We ran r2SCAN+rVV10 on the reaction H2S(g) → SH* + H* (dissociative adsorption) at the two atoms of one dimer (bare As and bare As) on pristine GaAs(001) c(4×4)β (dimer located midway along its block, lateral cell area 1.28 nm²) and found that its S-As distance at the transition state (a bond that the reaction forms) is 2.68 Å, its H-As distance at the transition state (a bond that the reaction forms) is 1.58 Å, its S-H distance at the transition state (a bond that the reaction breaks) is 2.11 Å and its lower bound on the transition state's imaginary frequency is 572 cm-1.